{"formula": "HfNb4", "sg": "R-3m", "case": "on the lattice of TiNb4", "xc": "PET-OMAD-S (machine-learned potential)", "remark": "without LO-TO splitting", "highest Γ-point phonon frequency [1/cm]": 182}